With r2SCAN, we obtain for Ba$_3$AlP$_3$ in Cmce, orthorhombic a net spin moment of 0.0 μB per atom.
Calculations on Nb$_2$CS MAX phase in P6$_3$/mmc, hexagonal with r2SCAN yield a net spin moment of 0.0 μB per atom.
Calculations on aluminum thiophosphate in P-42c, tetragonal with derived from diffusion Monte Carlo on cohesion (with LDA's fixed nodes) and from the RPA on formation and cohesion (on r2SCAN's orbitals) yield a RPA underestimation of the cohesive energy of 0.18 eV atom⁻¹.
Calculations on La$_2$PtGe$_3$ in P6/mmm, hexagonal with r2SCAN yield a net spin moment of 0.0 μB per atom.
Calculations on rhombohedral gallium fluoride with HSE06 yield a theoretical direct gap E$_g$^dir of 7.77 eV. As measured, it has a band gap of 9.6 eV (rhombohedral).
Calculations on zinc-blende ZnS in F-43m with AFQMC on cohesion (with the RPA's size correction) yield an atomisation energy per atom calculated with AFQMC of 3.21 eV atom⁻¹ and a ratio of the correlation contribution to the total cohesive energy of 36.7 %. Measurements on it find a cohesive energy of 609 kJ/mol (zinc blende).
Calculations on SrZnSnSe$_4$ in Ama2, orthorhombic with the Wannier-Mott model (on r2SCAN's masses and permittivity) (remark: by the Wannier-Mott model) yield a theoretical exciton binding energy included in the optical gap of 0.07 eV.
With r2SCAN, we obtain for RuGe$_2$ in C2/m, monoclinic a net spin moment of 0.0 μB per atom.